HSE06 predicts that a Pd(Si) center in 4H-carborundum (4H polytype, charge +1, spin 1/2, on the hexagonal site of Si, about C3v symmetry, nucleus: Si with 4 C at 1.87 to 1.88 Å, 5.01 Å from the atom with the most spin, mean of 3 alike) (remark: the isotropic part lacks core polarization) has a ²⁹Si a_iso of -11.8 MHz and a ²⁹Si anisotropic hyperfine parameter b (with A∥ = a + 2b) of -1.36 MHz.